Formula  Space group  System  experimental value  Theory  Remark  Result
Al1 As1 B2 P2  P21  -  -  HSE06  -  calculated widest gap in the density of states around EF 0.947 eV; calculated energy of the lowest unoccupied state relative to the highest occupied state 0.947 eV
WCo4Al  P-3m1  (10-10) surface, 4.0 Å film  -  EAM (force field)  -  surface formation energy 2.08 J m-2
rock-salt strontia  -  substitutional Ir impurity at the Sr site (Ir_Sr), 1 in every 27 substituted  undoped SrO (Fm-3m): band gap 6.0 eV  HSE06  doubtful  calculated widest gap in the density of states around EF 1.482 eV
Al1 Ga1 N2  P3m1  substitutional Sn impurity at the Ga site (Sn_Ga), 1 in every 9 substituted  -  LDA  -  calculated widest gap in the density of states around EF 2.436 eV; calculated energy of the lowest unoccupied state relative to the highest occupied state 0.000 eV
Zr5TaZn4  P4/mmm  (110) surface, 7.1 Å film  -  HISS  -  vacuum work function 4.20 eV
Co3 Fe1 Pt1  P21/m  (0 1 0) facet, d_slab = 3.6 Å  -  PBEsol  -  vacuum work function 4.86 eV
lead(IV) oxide  Pnma  substitutional Pt impurity at the Pb site (Pt_Pb), 1 in every 8 substituted  -  HSE06  doubtful: the average over energy may be far from the value at the Fermi level itself, and can even change the other way  density of states within about 0.4 eV of the Fermi energy 0.023 states/eV per atom
Y5Ag  P4/mmm  Sc substituting for Y (site 1 of 3), 1 in 20  -  r2SCAN+SOC  -  density of states within about 0.4 eV of the Fermi energy 1.450 states/eV per atom
Au1 Cu1 Si1  F-43m  neutral missing Au atom (V_Au), 24-atom supercell, referenced to the pure elements  -  SevenNet-0 (machine-learned potential)  -  formation enthalpy 0.96 eV
Ga1 Hf2 Mn3  P63/mmc  substitutional Pb impurity at the Ga site (Pb_Ga), 1 in every 6 substituted  -  r2SCAN+SOC  -  density of states within about 0.4 eV of the Fermi energy 0.862 states/eV per atom
Ge2 Se1 Te1  R3m  (11-20) facet, d_slab = 8.2 Å  -  vdW-DF3-opt2  -  CBM depth below vacuum 4.31 eV
Ru5Pt3  Cmm2  neutral Pt vacancy (site 2 of 2), 32-atom cell  -  r2SCAN+SOC  -  density of states within about 0.4 eV of the Fermi energy 1.120 states/eV per atom
Al2 Ni4 Sc1 Ti1  P4/mmm  substitutional Cd impurity at the Al site (Cd_Al) (14-fold site), 1 in every 8 substituted  -  LDA  -  density of states within about 0.4 eV of the Fermi energy 0.688 states/eV per atom
N2 Ti4 Zr1  R-3m  substitutional Fe impurity at the Ti site (Fe_Ti) (site 2 of 2), 1 in every 16 substituted  -  r2SCAN+rVV10  -  energy of substitution 2.00 eV
gamma-lithium orthothiophosphate  -  -  -  revPBE0  -  calculated widest gap in the density of states around EF 4.784 eV; calculated energy of the lowest unoccupied state relative to the highest occupied state 4.784 eV
NaLaSe2  R-3m  (10-10) surface, 12.5 Å film  -  sX-LDA  -  calculated Eg 2.19 eV